PBE gives Al$_2$TaTi (Pmmm) (lattice fixed to that of TiTaSi$_2$) a mean nearest-neighbour (NN) spacing of 2.596 Å and a ⟨d⟩ from the Al site to its 12 NNs of 2.815 Å.
PBEsol gives GaIn$_5$Sb$_6$ (Pm) (uniaxial [010] strain of +2.4%, laterally clamped) a mean nearest-neighbour (NN) spacing of 2.784 Å, a shortest In–neighbor distance in the first coordination shell of 2.816 Å and a longest In–X distance (X = first-shell neighbor) of 2.865 Å.
PBE gives SrHfRu2Ge2 (Pmn21) (+2% uniaxial strain along [010], other dimensions held) a mean nearest-neighbour (NN) spacing of 2.622 Å, a shortest Ru–neighbor distance in the first coordination shell of 2.501 Å and a longest Ru–X distance (X = first-shell neighbor) of 3.201 Å.
PBEsol gives GaInZn$_2$O$_5$ (P6$_3$/mmc) ((0001) plane strained biaxially by +3%, remaining dimensions unchanged) a mean nearest-neighbour (NN) spacing of 2.008 Å, a shortest Zn–neighbor distance in the first coordination shell of 1.991 Å and a longest Zn–X distance (X = first-shell neighbor) of 2.048 Å.
PBE gives AgCo7O8 (R-3m) (+3% uniaxial strain along [0001], other dimensions held) a mean nearest-neighbour (NN) spacing of 2.031 Å, a shortest Ag–neighbor distance in the first coordination shell of 2.411 Å and a longest Ag–X distance (X = first-shell neighbor) of 2.411 Å.
PBE gives SnHfS$_4$ (Imma) ((010) plane strained biaxially by -2.25%, remaining dimensions unchanged) a mean nearest-neighbour (NN) spacing of 2.559 Å, a shortest Sn–neighbor distance in the first coordination shell of 2.579 Å and a longest Sn–X distance (X = first-shell neighbor) of 2.629 Å.
PBE gives lutetium fluoride (LuF$_3$) (P$\bar{3}$m1) (uniaxial [0001] strain of -3.6%, laterally clamped) (remark: doubtful) a mean nearest-neighbour (NN) spacing of 2.166 Å, a shortest Lu–neighbor distance in the first coordination shell of 2.049 Å and a longest Lu–X distance (X = first-shell neighbor) of 2.282 Å.
PBEsol predicts that AlGa$_2$As$_3$ (P3m1) (uniaxial [11$\bar{2}$0] strain of +2%, laterally clamped) has a mean nearest-neighbour (NN) spacing of 2.470 Å, a shortest Ga–neighbor distance in the first coordination shell of 2.470 Å and a longest Ga–X distance (X = first-shell neighbor) of 2.490 Å.
PBEsol gives YAuSe$_2$ (P3m1) (lattice fixed to that of AuBiSe$_2$) a mean nearest-neighbour (NN) spacing of 2.658 Å and a ⟨d⟩ from the Y site to its 4 NNs of 2.718 Å.
r²SCAN predicts that CuSrSb (P6$_3$/mmc) ((0001) plane strained biaxially by +3%, remaining dimensions unchanged) has a mean nearest-neighbour (NN) spacing of 2.951 Å, a shortest Sb–neighbor distance in the first coordination shell of 2.684 Å and a longest Sb–X distance (X = first-shell neighbor) of 2.684 Å.
PBE gives AlGa$_3$P$_2$As$_2$ (Cm) (uniaxial [001] strain of +1.5%, laterally clamped) a mean nearest-neighbour (NN) spacing of 2.423 Å, a shortest Al–neighbor distance in the first coordination shell of 2.393 Å and a longest Al–X distance (X = first-shell neighbor) of 2.503 Å.
PBEsol predicts that Sn$_3$GeSi$_2$N$_8$ (Imm2) ([001], [010] shear strain component = +3.38%) has a mean nearest-neighbour (NN) spacing of 1.947 Å, a shortest Sn–neighbor distance in the first coordination shell of 2.015 Å and a longest Sn–X distance (X = first-shell neighbor) of 2.167 Å.
PBE predicts that wurtzite ZnO (P63mc) (+3.6% shear strain between [0001] and [11-20]) has a mean nearest-neighbour (NN) spacing of 2.002 Å, a shortest O–neighbor distance in the first coordination shell of 2.002 Å and a longest O–X distance (X = first-shell neighbor) of 2.012 Å.
PBE predicts that WGeSi (Pm) ((001) plane strained biaxially by +2%, remaining dimensions unchanged) has a mean nearest-neighbour (NN) spacing of 2.648 Å, a shortest Ge–neighbor distance in the first coordination shell of 2.651 Å and a longest Ge–X distance (X = first-shell neighbor) of 2.793 Å.
PBE gives AlGa$_7$N$_2$As$_6$ (R3m) (lattice fixed to that of Ga$_7$AlN$_2$P$_6$) a mean nearest-neighbour (NN) spacing of 2.220 Å and a ⟨d⟩ from the As site to its 4 NNs of 2.349 Å.
LDA predicts that K2NiF4-type MnSr$_2$O$_4$ ([100], [001] shear strain component = +1.12%) has a mean nearest-neighbour (NN) spacing of 2.047 Å, a shortest O–neighbor distance in the first coordination shell of 1.855 Å and a longest O–X distance (X = first-shell neighbor) of 1.929 Å.